1. Nb2O5 (Pmmn), (010) surface plane, 6.4 Å slab: PET-OMat-S (machine-learned potential) specific surface energy 0.6 J m-2
2. Au2InGa2 (P63/mmc), (0001) surface, 6.4 Å film: DFT (PBEsol) specific surface energy 0.8 J m-2
3. beta-GaN, (110) surface plane, 6.4 Å slab: r2SCAN meta-GGA (remark: doubtful: it includes the strain energy of another functional's geometry) specific surface energy 2.1 J m-2
4. dhcp Co (P63/mmc), (0001) surface, 13.9 Å film: DFT (PBE) (remark: doubtful: it includes the strain energy of another functional's geometry) specific surface energy 2.1 J m-2 [expt.: Co (Fm-3m): mean surface energy 2.282 J/m² (high temperature, near melting point)]
5. YLaO3 (P-3m1), (11-20) surface plane, 7.6 Å slab: DFT (PBEsol) specific surface energy 1.2 J m-2
6. Mg2AsI (R3m), (11-20) surface plane, 4.5 Å slab: PW91 (remark: doubtful: it includes the strain energy of another functional's geometry) specific surface energy 0.3 J m-2
7. ordered Hf0.5Ti0.5N (P-3m1), (10-10) surface plane, 10.5 Å slab: RPBE (remark: doubtful: it includes the strain energy of another functional's geometry) specific surface energy 1.6 J m-2
8. WTa (Cmmm), (100) surface plane, 8.1 Å slab: vdW-DF (remark: doubtful: it includes the strain energy of another functional's geometry) specific surface energy 3.4 J m-2
9. WTaGe4 (Cmmm), (100) surface plane, 9.4 Å slab: DFT (PBEsol) specific surface energy 2.0 J m-2
10. gray antimony (Sb), (11-20) surface plane, 15.1 Å slab: DFT (PBE) (remark: doubtful: it includes the strain energy of another functional's geometry) specific surface energy 0.4 J m-2
11. NbTiC2 (R-3m), (10-10) surface plane, 5.4 Å slab: DFT (PBEsol) (remark: doubtful: it includes the strain energy of another functional's geometry) specific surface energy 3.9 J m-2
12. ordered Ge0.5Si0.5O2 (Cc), (010) surface plane, 13.3 Å slab: DFT (PBEsol) (remark: doubtful: it includes the strain energy of another functional's geometry) specific surface energy 1.1 J m-2
13. CrCuSe2 (R3m), (11-20) surface plane, 3.6 Å slab: DFT (PBE) (remark: doubtful: it includes the strain energy of another functional's geometry) specific surface energy 0.3 J m-2
14. CuAl (P4/mmm), (110) surface plane, 4.0 Å slab: EAM (force field) specific surface energy 1.3 J m-2
15. NbTiCN (R3m), (11-20) surface plane, 4.6 Å slab: DFT (PBE) (remark: doubtful: it includes the strain energy of another functional's geometry) specific surface energy 3.0 J m-2
16. CdAgLi2 (F-43m), (110) surface plane, 9.1 Å slab: DFT (PBE) (remark: doubtful: it includes the strain energy of another functional's geometry) specific surface energy 0.8 J m-2